{"compound": "an isolated pair of neutral F and Ge atoms", "system": "lowest electronic state found, classical scattering by the repulsive part of the potential, Ge striking F at rest, by laboratory energy", "method": "scalar-relativistic r2SCAN", "remark": "not checked against measurements", "nuclear stopping cross section (at 482 eV) [eV Å²]": 401, "nuclear stopping cross section (at 1447 eV) [eV Å²]": 718, "nuclear stopping cross section (at 4823 eV) [eV Å²]": 1130, "nuclear stopping cross section (at 14469 eV) [eV Å²]": 1530}